| formula | symmetry | case | method | remark | result |
|---|---|---|---|---|---|
| YIrSi | Pnma | r²SCAN geometry, b < a < c setting | LAK | - | ballistic conductance per unit area across the (111) plane 0.278 ×10¹⁵ S/m² |
| BaMg2Pb2 | P4/nmm | r2SCAN structure | HSE06 | - | ballistic conductance per unit area across the (001) plane 0.0348 ×10¹⁵ S/m²; ballistic conductance per unit area across the (100) plane 0.321 ×10¹⁵ S/m²; ballistic conductance per unit area across the (110) plane 0.279 ×10¹⁵ S/m²; ballistic conductance per unit area across the (101) plane 0.298 ×10¹⁵ S/m²; ballistic conductance per unit area across the (111) plane 0.269 ×10¹⁵ S/m² |
| Zr₃NiO | Cmcm | crystal structure from r2SCAN, cell edges a, c, b in order of increasing length | r2SCAN+SOC | - | ballistic conductance per unit area across the (001) plane 0.399 ×10¹⁵ S/m²; ballistic conductance per unit area across the (100) plane 0.545 ×10¹⁵ S/m²; ballistic conductance per unit area across the (010) plane 0.409 ×10¹⁵ S/m²; ballistic conductance per unit area across the (110) plane 0.532 ×10¹⁵ S/m²; ballistic conductance per unit area across the (101) plane 0.552 ×10¹⁵ S/m²; ballistic conductance per unit area across the (011) plane 0.441 ×10¹⁵ S/m² |
| Heusler ScPt₂In | - | geometry optimized at the r²SCAN level | PBEsol | the lattice has imaginary phonons at 295 K in one or more functionals | ballistic conductance per unit area across the (001) plane 0.713 ×10¹⁵ S/m²; ballistic conductance per unit area across the (110) plane 0.784 ×10¹⁵ S/m²; ballistic conductance per unit area across the (111) plane 0.829 ×10¹⁵ S/m² |
| Pt3Sb2 | Ibam | r2SCAN structure, axes c < a < b | r2SCAN+SOC | - | ballistic conductance per unit area across the (001) plane 0.302 ×10¹⁵ S/m²; ballistic conductance per unit area across the (100) plane 0.264 ×10¹⁵ S/m²; ballistic conductance per unit area across the (010) plane 0.292 ×10¹⁵ S/m²; ballistic conductance per unit area across the (110) plane 0.292 ×10¹⁵ S/m²; ballistic conductance per unit area across the (101) plane 0.289 ×10¹⁵ S/m²; ballistic conductance per unit area across the (011) plane 0.308 ×10¹⁵ S/m² |
| LaMg2Pd | Cmcm | r2SCAN structure, axes a < c < b | HSE06 | - | ballistic conductance per unit area across the (001) plane 0.332 ×10¹⁵ S/m²; ballistic conductance per unit area across the (100) plane 0.439 ×10¹⁵ S/m²; ballistic conductance per unit area across the (010) plane 0.210 ×10¹⁵ S/m²; ballistic conductance per unit area across the (110) plane 0.416 ×10¹⁵ S/m²; ballistic conductance per unit area across the (101) plane 0.421 ×10¹⁵ S/m²; ballistic conductance per unit area across the (011) plane 0.301 ×10¹⁵ S/m² |
| Hf2Al3 | Fdd2 | r2SCAN structure, axes c < a < b | HSE06 | - | ballistic conductance per unit area across the (111) plane 0.442 ×10¹⁵ S/m² |
| TaPt₂ | Cmcm | r2SCAN-optimized geometry, lattice parameters a > b > c | PBEsol | - | ballistic conductance per unit area across the (111) plane 0.480 ×10¹⁵ S/m² |
| Lu₅Au₂Te₂ | Cmce | r2SCAN-relaxed structure, b < c < a | PBEsol | without dispersion, so weakly bound layers or chains may lie too far apart | ballistic conductance per unit area across the (001) plane 0.303 ×10¹⁵ S/m²; ballistic conductance per unit area across the (100) plane 0.153 ×10¹⁵ S/m²; ballistic conductance per unit area across the (010) plane 0.243 ×10¹⁵ S/m²; ballistic conductance per unit area across the (110) plane 0.230 ×10¹⁵ S/m²; ballistic conductance per unit area across the (101) plane 0.276 ×10¹⁵ S/m²; ballistic conductance per unit area across the (011) plane 0.270 ×10¹⁵ S/m² |
| Rb₅Cd₂Tl₁₁ | Amm2 | crystal structure from r2SCAN, cell edges a, c, b in order of increasing length | HSE06 | it may really have a gap in this method | ballistic conductance per unit area across the (111) plane 0.201 ×10¹⁵ S/m² |
| TaSn₂ | Fddd | relaxed using the r2SCAN functional, a the shortest axis and c the longest | PBEsol | - | ballistic conductance per unit area across the (001) plane 0.342 ×10¹⁵ S/m²; ballistic conductance per unit area across the (100) plane 0.407 ×10¹⁵ S/m²; ballistic conductance per unit area across the (010) plane 0.455 ×10¹⁵ S/m²; ballistic conductance per unit area across the (110) plane 0.427 ×10¹⁵ S/m²; ballistic conductance per unit area across the (101) plane 0.401 ×10¹⁵ S/m²; ballistic conductance per unit area across the (011) plane 0.448 ×10¹⁵ S/m² |
| CoGa₃ | P4₂/mnm | geometry optimized at the r²SCAN level | LAK | - | ballistic conductance per unit area across the (001) plane 0.236 ×10¹⁵ S/m²; ballistic conductance per unit area across the (100) plane 0.220 ×10¹⁵ S/m²; ballistic conductance per unit area across the (110) plane 0.207 ×10¹⁵ S/m²; ballistic conductance per unit area across the (101) plane 0.216 ×10¹⁵ S/m²; ballistic conductance per unit area across the (111) plane 0.217 ×10¹⁵ S/m² |
| NiAsSe | P2₁3 | geometry optimized at the r²SCAN level | r2SCAN+SOC | - | ballistic conductance per unit area across the (001) plane 0.484 ×10¹⁵ S/m²; ballistic conductance per unit area across the (110) plane 0.440 ×10¹⁵ S/m²; ballistic conductance per unit area across the (111) plane 0.449 ×10¹⁵ S/m² |
| YAg₂ | I4/mmm | geometry optimized at the r²SCAN level | PBEsol | - | ballistic conductance per unit area across the (001) plane 0.426 ×10¹⁵ S/m²; ballistic conductance per unit area across the (100) plane 0.462 ×10¹⁵ S/m²; ballistic conductance per unit area across the (110) plane 0.488 ×10¹⁵ S/m²; ballistic conductance per unit area across the (101) plane 0.468 ×10¹⁵ S/m²; ballistic conductance per unit area across the (111) plane 0.483 ×10¹⁵ S/m² |
| NbRh₃ | Pm3̄m | geometry optimized at the r²SCAN level | r2SCAN | - | ballistic conductance per unit area across the (001) plane 0.811 ×10¹⁵ S/m²; ballistic conductance per unit area across the (110) plane 0.780 ×10¹⁵ S/m²; ballistic conductance per unit area across the (111) plane 0.789 ×10¹⁵ S/m² |
| MgRh₆As₄ | P6̄m2 | geometry optimized at the r²SCAN level | r2SCAN+SOC | - | ballistic conductance per unit area across the (0001) plane 0.307 ×10¹⁵ S/m²; ballistic conductance per unit area across the (101̄0) plane 0.308 ×10¹⁵ S/m²; ballistic conductance per unit area across the (112̄0) plane 0.313 ×10¹⁵ S/m²; ballistic conductance per unit area across the (101̄1) plane 0.315 ×10¹⁵ S/m² |
| A15 Mo3Al | Pm-3n | r2SCAN structure | HSE06 | - | ballistic conductance per unit area across the (001) plane 0.574 ×10¹⁵ S/m²; ballistic conductance per unit area across the (110) plane 0.498 ×10¹⁵ S/m²; ballistic conductance per unit area across the (111) plane 0.513 ×10¹⁵ S/m² |
| LuHCl | R-3m | r2SCAN structure | r2SCAN | without dispersion, so weakly bound layers or chains may lie too far apart | ballistic conductance per unit area across the (0001) plane 0.0180 ×10¹⁵ S/m²; ballistic conductance per unit area across the (101̄0) plane 0.117 ×10¹⁵ S/m²; ballistic conductance per unit area across the (112̄0) plane 0.117 ×10¹⁵ S/m²; ballistic conductance per unit area across the (101̄1) plane 0.116 ×10¹⁵ S/m² |
| WRh₃ | P6₃/mmc | geometry optimized at the r²SCAN level | PBEsol | - | ballistic conductance per unit area across the (0001) plane 0.781 ×10¹⁵ S/m²; ballistic conductance per unit area across the (101̄0) plane 0.647 ×10¹⁵ S/m²; ballistic conductance per unit area across the (112̄0) plane 0.642 ×10¹⁵ S/m²; ballistic conductance per unit area across the (101̄1) plane 0.796 ×10¹⁵ S/m² |
| Zr₃Rh₅ | Cmcm | r2SCAN-relaxed structure, b < c < a | LAK | - | ballistic conductance per unit area across the (001) plane 0.274 ×10¹⁵ S/m²; ballistic conductance per unit area across the (100) plane 0.311 ×10¹⁵ S/m²; ballistic conductance per unit area across the (010) plane 0.285 ×10¹⁵ S/m²; ballistic conductance per unit area across the (110) plane 0.295 ×10¹⁵ S/m²; ballistic conductance per unit area across the (101) plane 0.308 ×10¹⁵ S/m²; ballistic conductance per unit area across the (011) plane 0.283 ×10¹⁵ S/m² |
| Y2Ni2Ga | Immm | r2SCAN structure, axes a < b < c | LAK | - | ballistic conductance per unit area across the (111) plane 0.542 ×10¹⁵ S/m² |
| Pt3Al | Pm-3m | r2SCAN structure | r2SCAN | the lattice has imaginary phonons at 295 K in one or more functionals | ballistic conductance per unit area across the (001) plane 0.773 ×10¹⁵ S/m²; ballistic conductance per unit area across the (110) plane 0.744 ×10¹⁵ S/m²; ballistic conductance per unit area across the (111) plane 0.763 ×10¹⁵ S/m² |
| moncheite (platinum ditelluride) | - | geometry optimized at the r²SCAN level | PBEsol | without dispersion, so weakly bound layers or chains may lie too far apart | ballistic conductance per unit area across the (0001) plane 0.366 ×10¹⁵ S/m²; ballistic conductance per unit area across the (101̄0) plane 0.355 ×10¹⁵ S/m²; ballistic conductance per unit area across the (112̄0) plane 0.360 ×10¹⁵ S/m²; ballistic conductance per unit area across the (101̄1) plane 0.357 ×10¹⁵ S/m² |
| LiPt7 | Fm-3m | r2SCAN structure | HSE06 | - | ballistic conductance per unit area across the (001) plane 1.24 ×10¹⁵ S/m²; ballistic conductance per unit area across the (110) plane 1.24 ×10¹⁵ S/m²; ballistic conductance per unit area across the (111) plane 1.17 ×10¹⁵ S/m² |
| Al₅W | P6₃22 | - | HSE06 | not checked against measurements | ballistic conductance per unit area across the (0001) plane 0.273 ×10¹⁵ S/m²; ballistic conductance per unit area across the (101̄0) plane 0.311 ×10¹⁵ S/m²; ballistic conductance per unit area across the (112̄0) plane 0.317 ×10¹⁵ S/m²; ballistic conductance per unit area across the (101̄1) plane 0.298 ×10¹⁵ S/m²; ⟨G/A⟩ in the ballistic limit, averaged over all plane normals 0.296 ×10¹⁵ S/m² |
| barium | Cmcm | crystal structure from r2SCAN, cell edges a, c, b in order of increasing length | HSE06 | the structure isn't fully relaxed; the lattice has imaginary phonons at 295 K in one or more functionals | ballistic conductance per unit area across the (001) plane 0.208 ×10¹⁵ S/m²; ballistic conductance per unit area across the (100) plane 0.201 ×10¹⁵ S/m²; ballistic conductance per unit area across the (010) plane 0.185 ×10¹⁵ S/m²; ballistic conductance per unit area across the (110) plane 0.197 ×10¹⁵ S/m²; ballistic conductance per unit area across the (101) plane 0.207 ×10¹⁵ S/m²; ballistic conductance per unit area across the (011) plane 0.212 ×10¹⁵ S/m² |
| B2 IrAl | - | - | r2SCAN+SOC | not checked against measurements | ballistic conductance per unit area across the (001) plane 0.306 ×10¹⁵ S/m²; ballistic conductance per unit area across the (110) plane 0.291 ×10¹⁵ S/m²; ballistic conductance per unit area across the (111) plane 0.293 ×10¹⁵ S/m²; ⟨G/A⟩ in the ballistic limit, averaged over all plane normals 0.295 ×10¹⁵ S/m² |
| HfCoP | Pnma | r²SCAN geometry, b < a < c setting | r2SCAN | its Fermi surface is small, so slight doping could change this greatly | ballistic conductance per unit area across the (111) plane 0.0554 ×10¹⁵ S/m² |
| FeB-type hafnium monosilicide | Pnma | r2SCAN-relaxed structure, b < c < a | PBEsol | - | ballistic conductance per unit area across the (111) plane 0.248 ×10¹⁵ S/m² |
| Sr₃Rh₈B₆ | Fmmm | relaxed using the r2SCAN functional, a the shortest axis and c the longest | HSE06 | - | ballistic conductance per unit area across the (111) plane 0.299 ×10¹⁵ S/m² |
| HfMoP | P-62m | r2SCAN structure | PBEsol | - | ballistic conductance per unit area across the (0001) plane 0.365 ×10¹⁵ S/m²; ballistic conductance per unit area across the (101̄0) plane 0.219 ×10¹⁵ S/m²; ballistic conductance per unit area across the (112̄0) plane 0.220 ×10¹⁵ S/m²; ballistic conductance per unit area across the (101̄1) plane 0.340 ×10¹⁵ S/m² |
| K₃Hg₁₁ | Immm | relaxed using the r2SCAN functional, a the shortest axis and c the longest | PBEsol | - | ballistic conductance per unit area across the (111) plane 0.277 ×10¹⁵ S/m² |